First-principles data

crystal & space group & functional & remark & net magnetization [μB/atom] \\
\hline
Ca$_{2}$YW$_{2}$O$_{8}$(AsO$_{4}$) & I4$_{1}$/a, no. 88 & r²SCAN+rVV10 & - & 0.00 \\
Cs$_{3}$Bi$_{4}$ & Immm, no. 71 & r²SCAN & - & 0.00 \\
ZnTeO$_{4}$ & P2/c, no. 13 & r²SCAN & - & 0.00 \\
La$_{2}$Te & Pnma, no. 62 & r²SCAN+rVV10 & the magnetic order is undecided & 0.00 \\
UMoO5 & Pcca & r²SCAN+U & - & 0.00 \\
MgSnO3 & Pnma & HSE & - & 0.00 \\
lithium trititanate (Li$_{2}$Ti$_{3}$O$_{7}$) & P2$_{1}$/m, no. 11 & r²SCAN & - & 0.00 \\
Na2Mg(CO3)2 & R-3 & HSE & - & 0.00 \\
TcCo$_{2}$Ga$_{4}$ & P4/mmm, no. 123 & r²SCAN & the magnetic order is undecided & 0.00 \\
Ba$_{2}$Ag$_{3}$In$_{2}$ & Cmcm, no. 63 & r²SCAN & - & 0.00 \\
Ni$_{6}$SiAs & P4/mmm, no. 123 & r²SCAN & - & 0.00 \\
NbMo$_{3}$ & Fm$\bar{3}$m, no. 225 & r²SCAN & - & 0.00 \\